[r²SCAN] Zn-Hf co-doped wurtzite Al₀.₆₇Sc₀.₃₃N with 8.33% Zn and 8.33% Hf on the cation sites, fully relaxed, single Al₂₄Sc₁₆Hf₄Zn₄N₄₈ SQS, single domain (remark: the same calculation in r2SCAN+rVV10 missed its lab check; uncertain, as one strain is very soft): piezoelectric tensor component d31 = -13.8 pm/V, piezoelectric tensor component d15 = -2.1 pm/V
[LDA] wurtzite GaN doped with 16.7% B on the cation sites, fully relaxed, single Ga₄₀B₈N₄₈ SQS, single domain (remark: the same calculation in r2SCAN+rVV10 missed its lab check): piezoelectric tensor component d31 = 0.3 pm/V, piezoelectric tensor component d15 = -2.4 pm/V
[r²SCAN] cation-deficient wurtzite Zn₀.₆₇Mg₀.₃₃O with 2.08% of cation sites vacant to compensate Sn on 2.08% of cation sites, fully relaxed, single Zn₃₀Mg₁₆SnO₄₈ SQS, single domain (remark: the same calculation in r2SCAN+rVV10 missed its lab check; uncertain, as one strain is very soft; linear only in small strains): piezoelectric tensor component d31 = -11.0 pm/V, piezoelectric tensor component d15 = -9.5 pm/V
[r²SCAN+rVV10] Pca2₁ ZrO₂ with 12.5% Sc on cation sites, compensated by vacancies on 3.12% of O sites, zero stress, single Zr₂₈Sc₄O₆₂ SQS, single domain, axis 1 ∥ long axis, axis 3 ∥ P (fluorite reference) (remark: not checked against measurements; the polar phase is strongly distorted): piezoelectric tensor component d31 = 12.6 pm/V, piezoelectric tensor component d32 = -9.2 pm/V, piezoelectric tensor component d15 = 2.4 pm/V, piezoelectric tensor component d24 = 17.8 pm/V
[r²SCAN] wurtzite GaN doped with 4.17% Sb on the cation sites, fully relaxed, single Ga₄₆Sb₂N₄₈ SQS, single domain (remark: the same calculation in r2SCAN+rVV10 missed its lab check): piezoelectric tensor component d31 = -0.9 pm/V, piezoelectric tensor component d15 = -2.5 pm/V
[PBEsol] tellurium-doped Hf₀.₅Zr₀.₅O₂ in the polar Pca2_1 phase, Te on 12.5% of cation sites, zero stress, single Hf₁₄Zr₁₄Te₄O₆₄ SQS, single domain, axis 1 ∥ long axis, axis 3 ∥ P (fluorite reference) (remark: not checked against measurements): piezoelectric tensor component d31 = -3.5 pm/V, piezoelectric tensor component d32 = -1.7 pm/V, piezoelectric tensor component d15 = -4.4 pm/V, piezoelectric tensor component d24 = 7.2 pm/V
[LDA] ZrO₂:Y (Pca2₁, Y on 12.5% of cation sites, 3.12% of O sites vacant for charge balance), dopants filling adjacent (010) cation planes in turn, fully relaxed Zr₂₈Y₄O₆₂ supercell, single-domain, x_1 along the long axis and x_3 along P, with P referenced to fluorite (remark: not checked against measurements; the polar phase is strongly distorted): piezoelectric tensor component d31 = 28.9 pm/V, piezoelectric tensor component d32 = -6.4 pm/V, piezoelectric tensor component d15 = 17.8 pm/V, piezoelectric tensor component d24 = 24.8 pm/V
[r²SCAN+rVV10] Pca2₁ Hf₀.₅Zr₀.₅O₂ with 18.8% Sc on cation sites, compensated by vacancies on 4.69% of O sites, zero stress, single Hf₁₃Zr₁₃Sc₆O₆₁ SQS, single domain, axis 1 ∥ long axis, axis 3 ∥ P (fluorite reference) (remark: not checked against measurements; the polar phase is strongly distorted; a more distorted form of the stress-free polar phase is lower; uncertain, as one strain is very soft): piezoelectric tensor component d31 = 4.7 pm/V, piezoelectric tensor component d32 = -3.5 pm/V, piezoelectric tensor component d15 = 7.0 pm/V, piezoelectric tensor component d24 = 13.9 pm/V
[r²SCAN+rVV10] Pca2₁ Hf₀.₅Zr₀.₅O₂ with 18.8% Y on cation sites, compensated by vacancies on 4.69% of O sites, zero stress, single Hf₁₃Zr₁₃Y₆O₆₁ SQS, single domain, axis 1 ∥ long axis, axis 3 ∥ P (fluorite reference) (remark: not checked against measurements; the polar phase is strongly distorted; a more distorted form of the stress-free polar phase is lower): piezoelectric tensor component d31 = 1.6 pm/V, piezoelectric tensor component d32 = -2.1 pm/V, piezoelectric tensor component d15 = 1.7 pm/V, piezoelectric tensor component d24 = 9.9 pm/V
[PBEsol] orthorhombic Pca2_1 ZrO₂ with Al and Ga on 3.12% and 3.12% of the cation sites and compensating V_O on 1.56% of the O sites, zero stress, single Zr₃₀AlGaO₆₃ SQS, single domain, axis 1 ∥ long axis, axis 3 ∥ P (fluorite reference) (remark: not checked against measurements): piezoelectric tensor component d31 = -4.5 pm/V, piezoelectric tensor component d32 = -3.9 pm/V, piezoelectric tensor component d15 = -8.2 pm/V, piezoelectric tensor component d24 = 21.0 pm/V
[r²SCAN+rVV10] Pca2₁ Hf₀.₅Zr₀.₅O₂ with 18.8% Dy on cation sites, compensated by vacancies on 4.69% of O sites, zero stress, single Hf₁₃Zr₁₃Dy₆O₆₁ SQS, single domain, axis 1 ∥ long axis, axis 3 ∥ P (fluorite reference) (remark: not checked against measurements; the polar phase is strongly distorted; a more distorted form of the stress-free polar phase is lower; uncertain, as one strain is very soft): piezoelectric tensor component d31 = 4.6 pm/V, piezoelectric tensor component d32 = -2.1 pm/V, piezoelectric tensor component d15 = 3.5 pm/V, piezoelectric tensor component d24 = 10.5 pm/V
[HSE06] orthorhombic Pca2_1 ZrO₂ with La and Y on 6.25% and 6.25% of the cation sites and compensating V_O on 3.12% of the O sites, zero stress, single Zr₂₈La₂Y₂O₆₂ SQS, single domain, axis 1 ∥ long axis, axis 3 ∥ P (fluorite reference) (remark: not checked against measurements; the polar phase is strongly distorted): piezoelectric tensor component d31 = 3.4 pm/V, piezoelectric tensor component d32 = -3.6 pm/V, piezoelectric tensor component d15 = 1.2 pm/V, piezoelectric tensor component d24 = 15.1 pm/V
[LDA] wurtzite GaN doped with 33.3% Sb on the cation sites, fully relaxed, single Ga₃₂Sb₁₆N₄₈ SQS, single domain (remark: the same calculation in r2SCAN+rVV10 missed its lab check): piezoelectric tensor component d31 = -0.9 pm/V, piezoelectric tensor component d15 = -0.5 pm/V
[PBEsol] polar orthorhombic (Pca21) ZrO₂ with Ba on 6.25% of the cation sites and W on 6.25% of the cation sites, zero stress, single Zr₂₈Ba₂W₂O₆₄ SQS, single domain, axis 1 ∥ long axis, axis 3 ∥ P (fluorite reference) (remark: not checked against measurements; uncertain, as one strain is very soft): piezoelectric tensor component d31 = -10.7 pm/V, piezoelectric tensor component d32 = -0.3 pm/V, piezoelectric tensor component d15 = -6.2 pm/V, piezoelectric tensor component d24 = 17.8 pm/V
[r²SCAN+rVV10] Mg-Ti co-doped wurtzite Al₀.₆₇Sc₀.₃₃N with 8.33% Mg and 8.33% Ti on the cation sites, fully relaxed, single Al₂₄Sc₁₆Ti₄Mg₄N₄₈ SQS, single domain (remark: this method missed its lab check; uncertain, as one strain is very soft): piezoelectric tensor component d31 = -20.3 pm/V, piezoelectric tensor component d15 = -1.6 pm/V
[LDA] Pca2₁ HfO₂ with 18.8% In on cation sites, compensated by vacancies on 4.69% of O sites, zero stress, single Hf₂₆In₆O₆₁ SQS, single domain, axis 1 ∥ long axis, axis 3 ∥ P (fluorite reference) (remark: not checked against measurements; the polar phase is strongly distorted): piezoelectric tensor component d31 = 4.3 pm/V, piezoelectric tensor component d32 = -1.4 pm/V, piezoelectric tensor component d15 = 6.1 pm/V, piezoelectric tensor component d24 = 16.4 pm/V
[r²SCAN+rVV10] polar orthorhombic (Pca21) ZrO₂ with Sc on 9.38% of the cation sites and V on 9.38% of the cation sites, zero stress, single Zr₂₆Sc₃V₃O₆₄ SQS, single domain, axis 1 ∥ long axis, axis 3 ∥ P (fluorite reference) (remark: not checked against measurements): piezoelectric tensor component d31 = -2.2 pm/V, piezoelectric tensor component d32 = -1.8 pm/V, piezoelectric tensor component d15 = 7.6 pm/V, piezoelectric tensor component d24 = 5.0 pm/V
[LDA] Pca2₁ HfO₂ with 9.38% Mg on cation sites, compensated by vacancies on 4.69% of O sites, zero stress, single Hf₂₉Mg₃O₆₁ SQS, single domain, axis 1 ∥ long axis, axis 3 ∥ P (fluorite reference) (remark: not checked against measurements; uncertain, as one strain is very soft): piezoelectric tensor component d31 = 24.5 pm/V, piezoelectric tensor component d32 = -12.6 pm/V, piezoelectric tensor component d15 = 37.2 pm/V, piezoelectric tensor component d24 = 42.1 pm/V
[PBEsol] wurtzite AlN doped with 41.7% Sc on the cation sites, fully relaxed, single Al₂₈Sc₂₀N₄₈ SQS, single domain (remark: uncertain, as one strain is very soft): piezoelectric tensor component d31 = -23.0 pm/V, piezoelectric tensor component d15 = -2.0 pm/V
[r²SCAN+rVV10] polar orthorhombic (Pca21) ZrO2 with Tm on 18.8% of the cation sites and compensating vacancies on 4.69% of the O sites, stress-free, one quasi-random Zr26Tm6O61 cell, single domain, axis 1 the long one and 3 along the polarization as counted from fluorite (remark: not checked against measurements; the polar phase is strongly distorted): piezoelectric tensor component d31 = 2.6 pm/V, piezoelectric tensor component d32 = -2.7 pm/V, piezoelectric tensor component d15 = 3.5 pm/V, piezoelectric tensor component d24 = 8.2 pm/V
[HSE06] polar orthorhombic (Pca21) HfO2 with La on 12.5% of the cation sites and compensating vacancies on 3.12% of the O sites, with the dopants clustered on neighbouring sites, stress-free, Hf28La4O62 cell, single domain, axis 1 the long one and 3 along the polarization as counted from fluorite (remark: not checked against measurements; the polar phase is strongly distorted; uncertain, as one strain is very soft): piezoelectric tensor component d31 = -1.1 pm/V, piezoelectric tensor component d32 = -2.2 pm/V, piezoelectric tensor component d15 = 5.5 pm/V, piezoelectric tensor component d24 = 17.7 pm/V
[r²SCAN+rVV10] orthorhombic Pca2_1 Hf₀.₅Zr₀.₅O₂ with Y and Ge on 6.25% and 3.12% of the cation sites and compensating V_O on 1.56% of the O sites, zero stress, single Zr₁₅Hf₁₄Y₂GeO₆₃ SQS, single domain, axis 1 ∥ long axis, axis 3 ∥ P (fluorite reference) (remark: not checked against measurements): piezoelectric tensor component d31 = -2.4 pm/V, piezoelectric tensor component d32 = -2.3 pm/V, piezoelectric tensor component d15 = -0.7 pm/V, piezoelectric tensor component d24 = 10.0 pm/V
[r²SCAN+rVV10] Pca2₁ Hf₀.₅Zr₀.₅O₂ with 12.5% Sc on cation sites, compensated by vacancies on 3.12% of O sites, zero stress, single Hf₁₄Zr₁₄Sc₄O₆₂ SQS, single domain, axis 1 ∥ long axis, axis 3 ∥ P (fluorite reference) (remark: not checked against measurements): piezoelectric tensor component d31 = 9.9 pm/V, piezoelectric tensor component d32 = -7.6 pm/V, piezoelectric tensor component d15 = 3.1 pm/V, piezoelectric tensor component d24 = 16.0 pm/V
[r²SCAN+rVV10] polar orthorhombic (Pca21) ZrO2 with Al on 9.38% of the cation sites and V on 9.38% of the cation sites, stress-free, one quasi-random Zr26Al3V3O64 cell, single domain, axis 1 the long one and 3 along the polarization as counted from fluorite (remark: not checked against measurements; the polar phase is strongly distorted; uncertain, as one strain is very soft): piezoelectric tensor component d31 = -10.5 pm/V, piezoelectric tensor component d32 = -6.0 pm/V, piezoelectric tensor component d15 = -24.5 pm/V, piezoelectric tensor component d24 = 19.5 pm/V
[PBEsol] Pca2₁ Hf₀.₅Zr₀.₅O₂ with 12.5% Sm on cation sites, compensated by vacancies on 3.12% of O sites, zero stress, single Hf₁₄Zr₁₄Sm₄O₆₂ SQS, single domain, axis 1 ∥ long axis, axis 3 ∥ P (fluorite reference) (remark: not checked against measurements; the polar phase is strongly distorted): piezoelectric tensor component d31 = 1.6 pm/V, piezoelectric tensor component d32 = -1.9 pm/V, piezoelectric tensor component d15 = 4.9 pm/V, piezoelectric tensor component d24 = 13.8 pm/V
[r²SCAN+rVV10] Sr-doped ferroelectric ZrO₂ (Pca21, 6.25% cation substitution, 3.12% of O sites vacant for charge compensation) with dopants filling adjacent (001) cation planes one after another, fully relaxed Zr₃₀Sr₂O₆₂ supercell, single-domain, x_1 along the long axis and x_3 along P, with P referenced to fluorite (remark: not checked against measurements): piezoelectric tensor component d31 = 1.7 pm/V, piezoelectric tensor component d32 = -8.4 pm/V, piezoelectric tensor component d15 = -0.9 pm/V, piezoelectric tensor component d24 = 8.7 pm/V
[HSE06] polar orthorhombic (Pca21) ZrO₂ with Y on 9.38% of the cation sites and V on 9.38% of the cation sites, zero stress, single Zr₂₆Y₃V₃O₆₄ SQS, single domain, axis 1 ∥ long axis, axis 3 ∥ P (fluorite reference) (remark: not checked against measurements; the polar phase is strongly distorted; uncertain, as one strain is very soft): piezoelectric tensor component d31 = -13.9 pm/V, piezoelectric tensor component d32 = -4.9 pm/V, piezoelectric tensor component d15 = -75.1 pm/V, piezoelectric tensor component d24 = 15.4 pm/V
[r²SCAN+rVV10] polar orthorhombic (Pca21) ZrO₂ with Ga on 12.5% of the cation sites and F on 6.25% of the anion sites, zero stress, single Zr₂₈Ga₄O₆₀F₄ SQS, single domain, axis 1 ∥ long axis, axis 3 ∥ P (fluorite reference) (remark: not checked against measurements; uncertain, as one strain is very soft): piezoelectric tensor component d31 = -4.9 pm/V, piezoelectric tensor component d32 = -4.6 pm/V, piezoelectric tensor component d15 = -3.5 pm/V, piezoelectric tensor component d24 = 11.4 pm/V
[r²SCAN+rVV10] orthorhombic Pca2_1 HfO₂ with Al and Sc on 6.25% and 6.25% of the cation sites and compensating V_O on 3.12% of the O sites, zero stress, single Hf₂₈Al₂Sc₂O₆₂ SQS, single domain, axis 1 ∥ long axis, axis 3 ∥ P (fluorite reference) (remark: not checked against measurements; uncertain, as one strain is very soft): piezoelectric tensor component d31 = 10.2 pm/V, piezoelectric tensor component d32 = -10.8 pm/V, piezoelectric tensor component d15 = -2.8 pm/V, piezoelectric tensor component d24 = 44.0 pm/V
[r²SCAN] Be-Zr co-doped wurtzite AlN with 12.5% Be and 12.5% Zr on the cation sites, fully relaxed, single Al₃₆Be₆Zr₆N₄₈ SQS, single domain (remark: the same calculation in r2SCAN+rVV10 missed its lab check; linear only in small strains): piezoelectric tensor component d31 = -3.6 pm/V, piezoelectric tensor component d15 = -1.8 pm/V
[HSE06] polar orthorhombic (Pca21) ZrO2 with Al on 18.8% of the cation sites and compensating vacancies on 4.69% of the O sites, stress-free, one quasi-random Zr26Al6O61 cell, single domain, axis 1 the long one and 3 along the polarization as counted from fluorite (remark: not checked against measurements; the polar phase is strongly distorted): piezoelectric tensor component d31 = -1.3 pm/V, piezoelectric tensor component d32 = -0.9 pm/V, piezoelectric tensor component d15 = 0.3 pm/V, piezoelectric tensor component d24 = 29.7 pm/V
[HSE06] orthorhombic Pca2_1 ZrO₂ with Gd and Si on 12.5% and 6.25% of the cation sites and compensating V_O on 3.12% of the O sites, zero stress, single Zr₂₆Gd₄Si₂O₆₂ SQS, single domain, axis 1 ∥ long axis, axis 3 ∥ P (fluorite reference) (remark: not checked against measurements; the polar phase is strongly distorted): piezoelectric tensor component d31 = -2.4 pm/V, piezoelectric tensor component d32 = -1.6 pm/V, piezoelectric tensor component d15 = 0.2 pm/V, piezoelectric tensor component d24 = 11.4 pm/V